Computed values

Al1 F6 Ga2 (C2/m, No. 12)
functional: DFT-PBEsol
mean distance from the Ga site to its 5 nearest neighbours: 2.207 Å

Pd20AgAu3 (I4/mmm), +0.8% uniaxial strain along [110]
functional: DFT-PBEsol
volume: 15 Å³/atom